iridium monosilicide (IrSi) (space group Pnma), silicon-site hafnium, rich limits set by the pure elements or spontaneous vacancies, ignoring other compounds by r2SCAN (remark: not checked against measurements) → dissolution energy of Hf from bulk Hf (Ir-rich) -0.86 eV, dissolution energy of Hf from bulk Hf (Si-rich) 0.60 eV
cleavage of the Zr–O bond by H2O2 (O–O bond retained) in water for the Zr(OH)2F-OZr(OH)3 cluster model of ZrO2, 3 further explicit waters, etchant at 1 mol/L, a path on which the metal first binds the new group by LC-ωPBE-D3(BJ)/SMD//B3LYP-D4 (remark: this method missed its lab check; the metal has fewer neighbors than in many solids, so may react far more easily than its film; the metal may hold too few waters; ωB97M-V's barriers on metals are below measured ones; forms with a further bridge, which can be much lower, were left out) → maximum Gibbs energy rise from the reactants or any minimum to a later transition state at 25 °C 55.8 kJ/mol, log10 of the reaction rate per bond in 1/s from the Eyring equation at 25 °C with 1 M etchant 3.0
cyclo[CH2CH2CH2CH2CH2CH2CHCH] on the Al/Cu-terminated η2-CuAl(001) surface (b < c < a setting) by optB88-vdW//rev-vdW-DF2 (remark: the same calculation in rev-vdW-DF2 missed its lab check on binding energies) → Gibbs free energy change on adsorption (harmonic) at 200 °C and 10 Pa -0.17 eV, Gibbs free energy change on adsorption (harmonic) at 300 °C and 10 Pa 0.12 eV, Gibbs free energy change on adsorption (harmonic) at 400 °C and 10 Pa 0.40 eV
gallium monophosphide (GaP), gallium-site antimony, in its lowest form at each charge by DD-r2SCAN (remark: not checked against measurements) → Ω_rel for q = +2 with E_F at the valence-band maximum 13.6 Å3, relaxation volume in charge state +2 with the Fermi level at the conduction band minimum 7.9 Å3, formation energy shift per percent of tensile biaxial (001) strain, q = +2, at E_F = E_V -88 meV/%, slope of defect formation energy vs. tensile strain, uniaxial stress along [110], charge +2, Fermi level at the valence band edge -43 meV/%
bare wurtzite ZnO(10-10), surface Zn atom (bonded to 3 O, and to O of the adsorbate; level with the adsorbate-free surface's top heavy atom; one of 4 alike) beside the adsorbed product of the step Ti(OiPr)4 → Ti(OiPr)3* + OiPr*, coverage 0.75 per nm² by PBEsol ΔSCF on r2SCAN+rVV10 geometries (remark: its lab check passed, but had no case like this; the product may have lower forms) → Zn 2p3/2 relative binding energy (substrate line set to zero) 0.16 eV
In-Ga-Zn oxide (amorphous, 5:1:3 metal atomic ratio), H atom (neighbours In at 1.95 Å (which has 5 O), In at 2.05 Å (5 O), In at 2.19 Å (5 O); nearest O at 2.69 and 2.87 Å) at an O vacancy holding one H (charge +1; as H on metal; the missing O was bonded to 4 In; nearest metals In at 2.0 Å, In at 2.0 Å, In at 2.3 Å, In at 3.6 Å and In at 3.6 Å) by r2SCAN (remark: such values missed their lab check, which had only other elements; a learned potential made the glass; the sign means little, as η is near 1) → NQCC C_Q for ²H -0.032 MHz, electric-field-gradient (EFG) asymmetry η 0.99
GaF3(01-12) at its fivefold site, reaction Ga(dmae)* + F* + Hdmae(g) → Ga(dmae)2* + HF(g) (dmae = 2-dimethylaminoethoxide) at a top Ga atom (originally bonded to 5 F), 2.01 nm² cell by r2SCAN+rVV10 (remark: not checked against measurements; a state may be metastable) → ΔE_rxn for the ligand-uptake step -1.08 eV
reaction Si2H6* + F* → SiH3SiH2* + HF* on Ru(0001) precovered with 11.8 F per nm², 1.02 nm² cell by harmonic transition-state theory on rev-vdW-DF2 (remark: this method missed its lab check on clean surfaces' barriers; an adsorbed state may be short-lived; only an estimate, as no saddle converged) → log10 of the backward rate constant in site⁻¹ s⁻¹ at 300 °C and unit coverages -4.6
Si dangling bond backed by C_2O in the interface region of SiO2 on the 3C-SiC(001) substrate, 0.7 Å into the 3C-SiC from interface 1, total charge 0, reaction: Si• + H2 → Si-H + H by RPBE (remark: one path at one site in one model; the same calculation in HSE06 missed its lab check) → E_a (forward) 0.86 eV
gas-phase reaction ZrCp(OH)3 → ZrCp(OH)2 + OH by a collision-limit estimate on ωB97M-V//PBE0-D3(BJ) (remark: not checked against measurements) → upper-bound log10 k(p→∞) at 200 °C, with k in s⁻¹ -36.4, upper-bound log10 k(p→∞) at 300 °C, with k in s⁻¹ -27.0, upper-bound log10 k(p→∞) at 400 °C, with k in s⁻¹ -20.5
In-Ga-Zn oxide (amorphous, 1:4:1 metal atomic ratio), Ga atom (bonded to 6 O; 3.65 Å from the defect) at interstitial H (charge +1; as a hydroxyl; nearest metals Ga at 2.5 Å, Ga at 2.5 Å, Ga at 2.8 Å, Ga at 2.8 Å and In at 3.0 Å) by r2SCAN (remark: not checked against measurements; a learned potential made the glass; without the cell's charged background, about 0.2 eV higher per unit of positive charge; with the core hole its sign may differ) → initial-state Ga 1s core-level binding energy shift relative to the Ga average in the defect-free film -0.05 eV, Ga 1s binding energy shift in the initial-state approximation, relative to the same atom without the defect 0.16 eV
cobalt disilicide (CoSi2), loosely packed step along the [11-2] direction on the (111) facet, fluorite structure, unreconstructed, terrace ending in a whole Si-Co-Si layer, one layer high, from the vicinal (597) surface with terraces 13.2 Å wide, second lowest-energy edge termination in PBEsol at midway chemical potentials, whose least coordinated atom is Si with 5 neighbours, stoichiometric, for the Si atom with 8 neighbours within 2.76 Å by PBEsol → displacement u_⊥ from the bulk lattice site (normal to the vicinal plane, positive outwards) 0.07 Å, average change from bulk in the lengths of bonds to neighboring atoms 0.4 %
In-Ga-Zn oxide (amorphous, 10:1:1 metal atomic ratio), O atom (bonded to 2 In, 1 Ga and 1 Zn; 3.01 Å from the defect) at an O vacancy holding one H (charge +1; as H on metal; the missing O was bonded to 2 In and 1 Ga; nearest metals Ga at 2.0 Å, In at 2.3 Å, In at 2.7 Å, Zn at 3.7 Å and Ga at 3.8 Å) by HSE06 on r2SCAN geometries (remark: such values missed their lab check; a learned potential made the glass) → ¹⁷O C_Q -2.63 MHz
oxygen vacancy (V_O) in amorphous indium magnesium oxide with In:Mg = 5:1, mean over sites by HISS (remark: a learned potential made the glass; leaves out levels buried in the valence band, so may be too shallow; some of its traps are shallow in r2SCAN, and may ionise in a larger cell) → occupied defect Kohn–Sham eigenvalue relative to the CBM, charge 0 -1.06 eV
α-aluminum(III) oxide (space group R-3c), iron interstitial defect, net spin 2 μB at charge +2 and 3 μB at charge +1, in a metastable form at charge +2 by r2SCAN (remark: a lower electronic state was found) → mass-weighted lattice relaxation ΔQ between the +2 and +1 charge states 1.27 amu^½ Å, largest atomic displacement between the +2 and +1 charge states 0.14 Å
the reaction 1/4 [Al(CH3)2Cl]2(g) + 1/4 [CuCl]4(g) → Cu(s) + 1/2 AlCl3(g) + CH3(g) by r2SCAN+rVV10//rev-vdW-DF2 (remark: this method missed its lab check, putting depositions too far uphill) → ΔE_el for the reaction 0.80 eV, Gibbs free energy of reaction at 200 °C and 1 bar partial pressure of each gas 0.07 eV, Gibbs free energy of reaction at 300 °C and 1 bar partial pressure of each gas -0.05 eV, Gibbs free energy of reaction at 400 °C and 1 bar partial pressure of each gas -0.18 eV